DFT results

Q: What does GGA-PBEsol give for KTiOSe [Pmm2] ((100) in-plane biaxial strain of -0.75%)?
A: The longest O bond length in the first coordination shell is 1.914 angstrom and the strain perpendicular to the (100) plane is 0.393 %.

Q: What does GGA-PBE give for Zr₂Al₃C₄ [P6₃/mmc]?
A: The E_form is -0.5 eV per atom.